- Sr3LaMn2Ti2O12 in P1, #1: hybrid DFT (HSE06) largest sphere-integrated Mn moment magnitude 3.20 μB
- NiAuZn in Cm, #8: DFT (r2SCAN) absorptive part of the interband relative permittivity at 0.5 eV 38, absorptive part of the interband relative permittivity at 0.75 eV 36, absorptive part of the interband relative permittivity at 1 eV 34, absorptive part of the interband relative permittivity at 1.25 eV 28, absorptive part of the interband relative permittivity at 1.5 eV 22, absorptive part of the interband relative permittivity at 2 eV 18
- MnRhPtGa in I-4m2, #119: DFT (r2SCAN) average imaginary part of the interband relative permittivity (800–2500 nm) 33
- Na3NbF8 in C2/c, #15: r2SCAN shifted to the HSE06 gap direct optical absorption onset E_onset at 1 μm⁻¹ 6.60 eV, computed blueshift of the absorption onset from the bandgap 0.35 eV, direct optical absorption onset E_onset at 10 μm⁻¹ 7.34 eV, linear absorption coefficient (direct transitions, 589 nm) 0.00 per μm, ideal PCE at 0.5 μm absorber thickness (direct transitions only) 0.0 %
- SrNi2(AsO4)2·2H2O in C2/m: r2SCAN+U principal EFG component V_zz at the Sr site -5.40 ×10²¹ V/m², Sr quadrupolar asymmetry parameter η_Q 0.09, Sr quadrupolar coupling constant C_Q (absolute value) 39.9 MHz, frequency of the uppermost Sr NQR line 6.64 MHz, principal EFG component V_zz at the Ni site 2.36 ×10²¹ V/m², Ni quadrupolar asymmetry parameter η_Q 0.68
- Ca4Au in Fdd2, #43: DFT (r2SCAN) first-neighbor distance r(Ca–Au) 2.89 Å
- MgHg2S3 in Cmc21, #36: r2SCAN+rVV10 shear modulus of elasticity 15.4 GPa, Young's modulus 42.5 GPa, Poisson's coefficient ν 0.38, crystal density 5.90 g cm⁻³, inverse volume compressibility 60.8 GPa, universal anisotropy factor A_U 0.26
- NpTiI6 in P-31m, #162: r2SCAN+U+rVV10 shifted to the HSE06 gap refractive index n (λ → ∞) 2.18, high-frequency dielectric constant ε_∞ 4.76, n(589 nm) 2.46, birefringence Δn at long wavelengths 0.195, Δn at 589 nm 0.583, direct optical absorption onset E_onset at 1 μm⁻¹ 2.22 eV
- Tb3Mn2C6 in P63/m, #176: DFT (r2SCAN) magnetic moment at the terbium sites with 4f moments omitted -0.04 μB
- RuSbO4 in I41md, #109: r2SCAN shifted to the HSE06 gap refractive index n (λ → ∞) 2.62, high-frequency dielectric constant ε_∞ 6.87, n(589 nm) 2.93, birefringence Δn at long wavelengths 0.117, Δn at 589 nm 0.216, direct optical absorption onset E_onset at 1 μm⁻¹ 1.93 eV
- Zr6NbRh2 in C2/m, #12: DFT (r2SCAN) absorptive part of the interband relative permittivity at 0.5 eV 112, absorptive part of the interband relative permittivity at 0.75 eV 69, absorptive part of the interband relative permittivity at 1 eV 50, absorptive part of the interband relative permittivity at 1.25 eV 40, absorptive part of the interband relative permittivity at 1.5 eV 36, absorptive part of the interband relative permittivity at 2 eV 24
- Tl2NiPd3Se6 in P-3m1, #164: r2SCAN shifted to the HSE06 gap + spin-orbit coupling refractive index n (λ → ∞) 4.94, high-frequency dielectric constant ε_∞ 24.4, n(589 nm) 3.95, birefringence Δn at long wavelengths 0.195, Δn at 589 nm 0.245, direct optical absorption onset E_onset at 1 μm⁻¹ 0.50 eV